With DFT-r2SCAN, we obtain for trigonal KBa2CrTa2O9 (P-3m1, No. 164) a mass per unit volume of 7.43 g cm⁻³, an energy above the convex hull of competing phases of 6 meV per atom and an E_coh per atom of 6.38 eV per atom.

With r2SCAN+D4, we obtain for VIO5 (P21) a mass per unit volume of 4.56 g cm⁻³ and an energy above the convex hull of competing phases of 33 meV per atom.